Formula, Symmetry, Theory, Result
Ba2 Bi1 O6 V1, "Pm, #6", MACE-MPA-0 (machine-learned potential), isotropic shear modulus μ (Hill approximation) 21.35 GPa; VRH Young's modulus 56.88 GPa
TiAs, Fm-3m, PET-MAD-S 1.6 (machine-learned potential), isotropic shear modulus μ (Hill approximation) 71.97 GPa; VRH Young's modulus 177.4 GPa; stiffness matrix element C11 266.5 GPa; stiffness matrix element C12 32.46 GPa; stiffness matrix element C44 51.42 GPa